Within HSE06 on r2SCAN geometries, an In atom (bonded to 5 O; to 6 O without the defect; 3.67 Å from the defect) at interstitial H (charge -1; as a hydroxyl; nearest metals Ga at 2.5 Å, Ga at 2.7 Å, In at 2.7 Å, Zn at 2.7 Å and Ga at 2.8 Å) in amorphous InGaZnO4 (remark: such values missed their lab check, which had only other elements; a learned potential made the glass; it may ionize in a larger cell; metals trap two of the electrons, and in HSE06 such forms are almost never as stable as charge +1; includes a lasting rearrangement of the glass) is found to have an indium-115 quadrupolar coupling C_Q of 330 MHz.

Within r2SCAN with semicore states, an In atom (bonded to 5 O at 2.10 to 2.28 Å) in amorphous 3:1:2 indium-gallium-zinc oxide (undefected host, quenched structure no. 5) (remark: such values missed their lab check, which had only other elements; a learned potential made the glass) is found to have an indium-115 quadrupolar coupling C_Q of -146 MHz.

Within r²SCAN, an In atom (with a share of the trapped electrons; neighbours O at 2.15, 2.20, 2.31 and 2.42 Å; nearest metal In at 2.81 Å; 1.83 Å from the defect) at an O vacancy (charge 0; the missing O was bonded to 2 In and 2 Zn; nearest metals In at 1.3 Å, In at 1.8 Å, Zn at 2.3 Å, Zn at 2.7 Å and Ga at 3.5 Å) in amorphous 2:1:1 indium-gallium-zinc oxide (remark: such values missed their lab check, which had only other elements; a learned potential made the glass; includes a lasting rearrangement of the glass) is found to have an indium-115 quadrupolar coupling C_Q of -277 MHz and an EFG asymmetry parameter η of 0.58.

Within HSE06 on r2SCAN geometries, an In atom (with a share of the trapped electrons; neighbours O at 2.21, 2.22, 2.22 and 2.29 Å; nearest metal Zn at 3.04 Å; 1.96 Å from the defect) at an O vacancy (charge 0; the missing O was bonded to 3 In; nearest metals In at 2.0 Å, In at 2.1 Å, In at 2.3 Å, In at 2.9 Å and Zn at 3.2 Å) in amorphous 10:1:1 indium-gallium-zinc oxide (remark: such values missed their lab check, which had only other elements; a learned potential made the glass; it may ionize in a larger cell) is found to have an indium-115 quadrupolar coupling C_Q of 175 MHz and an EFG asymmetry parameter η of 0.78.

Within r²SCAN, an In atom (neighbours O at 2.00, 2.11, 2.13, 2.22 and 2.46 Å; nearest metal Ga at 2.89 Å; 2.68 Å from the defect) at an O vacancy (charge +2; the missing O was bonded to 2 In and 1 Zn; nearest metals Zn at 2.2 Å, In at 2.3 Å, In at 2.7 Å, Zn at 3.2 Å and In at 3.3 Å) in amorphous In-Ga-Zn oxide (In:Ga:Zn = 5:1:3) (remark: such values missed their lab check, which had only other elements; a learned potential made the glass) is found to have an indium-115 quadrupolar coupling C_Q of -371 MHz and an EFG asymmetry parameter η of 0.46.

An In atom (bonded to 5 O at 2.06 to 2.29 Å) in non-crystalline In2O3 (undefected host, quenched structure no. 1) was studied in r²SCAN (remark: such values missed their lab check, which had only other elements; a learned potential made the glass), where its indium-115 quadrupolar coupling C_Q equals 381 MHz and its EFG asymmetry parameter η equals 0.74.

An In atom (bonded to 5 O; to 6 O without the defect; 2.49 Å from the defect) at an O vacancy (charge 0; the missing O was bonded to 4 In; nearest metals In at 1.7 Å, In at 2.1 Å, In at 2.5 Å, In at 2.6 Å and Ga at 3.8 Å) in indium gallium oxide (amorphous, 1 In per 1 Ga) was studied in HSE06 on r2SCAN geometries (remark: such values missed their lab check, which had only other elements; a learned potential made the glass; includes a lasting rearrangement of the glass), where its indium-115 quadrupolar coupling C_Q equals 222 MHz.

An In atom (bonded to 6 O; 3.10 Å from the defect) at interstitial H (charge +1; as a hydroxyl; nearest metals In at 2.5 Å, In at 2.6 Å, In at 2.8 Å, Ga at 3.1 Å and In at 3.1 Å) in amorphous 4:1:1 indium-gallium-zinc oxide was studied in LAK on r2SCAN geometries (remark: such values missed their lab check, which had only other elements; a learned potential made the glass), where its indium-115 quadrupolar coupling C_Q equals -139 MHz.

Within r²SCAN, an In atom (bonded to 5 O; 2.79 Å from the defect) at interstitial H (charge -1; as a hydroxyl; nearest metals Zn at 2.6 Å, In at 2.7 Å, In at 2.8 Å, Zn at 2.9 Å and Zn at 2.9 Å) in indium zinc oxide (amorphous, 1 In per 3 Zn) (remark: such values missed their lab check, which had only other elements; a learned potential made the glass; it may ionize in a larger cell; metals trap two of the electrons, and in HSE06 such forms are almost never as stable as charge +1) is found to have an indium-115 quadrupolar coupling C_Q of 81 MHz and an EFG asymmetry parameter η of 0.32.

Within r²SCAN, an In atom (bonded to 6 O; 2.80 Å from the defect) at interstitial H (charge -1; as a hydroxyl; nearest metals Zn at 2.4 Å, Ga at 2.5 Å, Ga at 2.6 Å, In at 2.8 Å and Ga at 2.8 Å) in amorphous 2:1:2 indium-gallium-zinc oxide (remark: such values missed their lab check, which had only other elements; a learned potential made the glass; the structure isn't a minimum in HSE06; it may ionize in a larger cell; metals trap two of the electrons, and in HSE06 such forms are almost never as stable as charge +1; includes a lasting rearrangement of the glass) is found to have an indium-115 quadrupolar coupling C_Q of 185 MHz and an EFG asymmetry parameter η of 0.79.

An In atom (bonded to 5 O; 3.53 Å from the defect) at an O vacancy holding one H (charge +1; as H on metal; the missing O was bonded to 1 In and 3 Zn; nearest metals Zn at 1.7 Å, In at 2.2 Å, Zn at 2.4 Å, Zn at 2.5 Å and In at 3.3 Å) in indium zinc oxide (amorphous, 1 In per 1 Zn) was studied in r²SCAN (remark: such values missed their lab check, which had only other elements; a learned potential made the glass), where its indium-115 quadrupolar coupling C_Q equals 292 MHz and its EFG asymmetry parameter η equals 0.49.

Within LAK on r2SCAN geometries, an In atom (bonded to 5 O and 1 H; to 6 O without the defect; 1.94 Å from the defect) at an O vacancy holding one H (charge -1; as H on metal; the missing O was bonded to 1 In and 2 Ga; nearest metals Ga at 1.8 Å, In at 2.0 Å, Ga at 2.7 Å, Ga at 3.0 Å and Ga at 3.5 Å) in indium gallium oxide (amorphous, 3 In per 1 Ga) (remark: such values missed their lab check, which had only other elements; a learned potential made the glass; it may ionize in a larger cell; metals trap two of the electrons, and in HSE06 such forms are almost never as stable as charge +1) is found to have an indium-115 quadrupolar coupling C_Q of -118 MHz.

An In atom (bonded to 5 O; to 6 O without the defect; 2.64 Å from the defect) at an O vacancy (charge +2; the missing O was bonded to 3 In; nearest metals In at 2.6 Å, In at 2.6 Å, In at 2.7 Å, In at 3.1 Å and In at 3.5 Å) in amorphous 3:1:1 indium-gallium-zinc oxide was studied in LAK on r2SCAN geometries (remark: such values missed their lab check, which had only other elements; a learned potential made the glass), where its indium-115 quadrupolar coupling C_Q equals -236 MHz.

Within LAK on r2SCAN geometries, an In atom (bonded to 5 O; to 6 O without the defect; 3.31 Å from the defect) at interstitial H (charge +1; as a hydroxyl; nearest metals Ga at 2.4 Å, Zn at 2.5 Å, Ga at 3.2 Å, In at 3.3 Å and In at 3.6 Å) in amorphous 1:1:2 indium-gallium-zinc oxide (remark: such values missed their lab check, which had only other elements; a learned potential made the glass) is found to have an indium-115 quadrupolar coupling C_Q of 294 MHz.

Within r²SCAN, an In atom (bonded to 5 O; 3.71 Å from the defect) at interstitial H (charge -1; as H on metal; nearest metals In at 1.8 Å, Ga at 2.7 Å, In at 2.9 Å, Ga at 3.3 Å and Ga at 3.7 Å) in amorphous 2:2:1 indium-gallium-zinc oxide (remark: such values missed their lab check, which had only other elements; a learned potential made the glass; usually not the lowest form at this charge; includes a lasting rearrangement of the glass) is found to have an indium-115 quadrupolar coupling C_Q of -312 MHz and an EFG asymmetry parameter η of 0.29.

Within HSE06 on r2SCAN geometries, an In atom (bonded to 6 O; 3.64 Å from the defect) at an O vacancy (charge 0; the missing O was bonded to 1 Ga and 2 Zn; nearest metals Zn at 1.5 Å, Ga at 1.6 Å, Zn at 1.8 Å, Zn at 3.4 Å and In at 3.6 Å) in amorphous 1:1:4 indium-gallium-zinc oxide (remark: such values missed their lab check, which had only other elements; a learned potential made the glass) is found to have an indium-115 quadrupolar coupling C_Q of -177 MHz.

An In atom (bonded to 5 O; 3.67 Å from the defect) at interstitial H (charge -1; as H on metal; nearest metals In at 1.9 Å, In at 2.0 Å, In at 2.2 Å, In at 3.2 Å and Zn at 3.3 Å) in indium zinc oxide (amorphous, 5 In per 1 Zn) was studied in HSE06 on r2SCAN geometries (remark: such values missed their lab check, which had only other elements; a learned potential made the glass; usually not the lowest form at this charge), where its indium-115 quadrupolar coupling C_Q equals -314 MHz.

Within HSE06 on r2SCAN geometries, an In atom (bonded to 5 O; to 4 O without the defect; 2.92 Å from the defect) at interstitial H (charge -1; as a hydroxyl; nearest metals In at 2.5 Å, Zn at 2.6 Å, In at 2.7 Å, In at 2.9 Å and In at 2.9 Å) in indium zinc oxide (amorphous, 2 In per 1 Zn) (remark: such values missed their lab check, which had only other elements; a learned potential made the glass; it may ionize in a larger cell; metals trap two of the electrons, and in HSE06 such forms are almost never as stable as charge +1; includes a lasting rearrangement of the glass) is found to have an indium-115 quadrupolar coupling C_Q of -231 MHz.

An In atom (bonded to 5 O at 2.08 to 2.21 Å) in amorphous 1:3:2 indium-gallium-zinc oxide (undefected host, quenched structure no. 7) was studied in LAK on r2SCAN geometries (remark: such values missed their lab check, which had only other elements; a learned potential made the glass), where its indium-115 quadrupolar coupling C_Q equals 253 MHz.

Within r²SCAN, an In atom (bonded to 6 O at 2.08 to 2.37 Å) in amorphous In-Ga-Zn oxide (In:Ga:Zn = 1:2:1) (defect-free, quenched sample 1) (remark: such values missed their lab check, which had only other elements; a learned potential made the glass) is found to have an indium-115 quadrupolar coupling C_Q of 227 MHz and an EFG asymmetry parameter η of 0.48.